First-principles data

[r2SCAN meta-GGA] Al2SeS, Sb substituting for Se in a sheet, 1 in 9 (remark: doubtful): net spin moment of the cell = 1 μB
[DFT-LDA] LiCd (Fd-3m), (001) surface, 11.3 Å film: calculated band gap = 0.0 eV
[vdW-DF-C09] HfTiSi4 (Amm2): density of states within about 0.2 eV of the Fermi level = 0.226 states/eV per atom
[DFT (PBE)] C2GeSi5 (No. 8), (010) surface, 14.2 Å film: work function = 4.5 eV
[MACE-MPA-0+D3(BJ) (machine-learned potential)] SO6I2 (No. 15), nanosheet, 1 layer: cleavage energy = 0.3 J/m²
[r2SCAN meta-GGA] LiFeP (No. 129), Cd_Li, 25% Cd: density of states within about 0.4 eV of the Fermi level = 0.360 states/eV per atom
[MACE-MPA-0 (machine-learned potential)] LiAgAu2 (No. 22): energy of mixing from LiAg3 and LiAu3 in the I4/mmm structure = -33.48 meV/atom
[PET-OMat-S+D3(BJ) (machine-learned potential)] Cs5Sr2BiSb2 (No. 107): bulk modulus = 16 GPa
[r2SCAN meta-GGA] MgMn2O4 (No. 88) (remark: not the ground state): largest spin moment on one atom = 3.728 μB
[HSEsol] rutile HfO2 (P42/mnm), (001) surface, 4.8 Å film: ionization energy = 5.9 eV
[DFT-LDA] Al2PAs (No. 160), (11-20) surface, 4.0 Å film: ionization energy = 6.0 eV
[r2SCAN meta-GGA] GeSi7 (No. 38), In_Ge, 1 in 4: lattice constant a = 3.858 Å, lattice constant b = 7.782 Å, lattice constant c = 11.03 Å, mean distance from the doped site to its 4 nearest neighbours = 2.543 Å, change in volume per atom = 1.470 %